At the MACE-MPA-0 (machine-learned potential) level, ZnPbO3 (space group R32, rhombohedral) (R32 ordered phase, 71% dissimilar pairs) shows an energy relative to the R3c order of 23.18 meV/atom.